DFT results

single Y atom adsorbed on a suspended h-BN monolayer by HSE06 (remark: such sites, shapes and spins missed their lab check) → net spin moment (charge +2) 1 μB, distance from the Y atom to its nearest neighbour, N (charge +2) 2.46 Å, Bader charge of the Y atom (charge +2) 1.63 e, net spin moment (charge +1) 2 μB, distance from the Y atom to its nearest neighbour, N (charge +1) 2.60 Å, Bader charge of the Y atom (charge +1) 0.99 e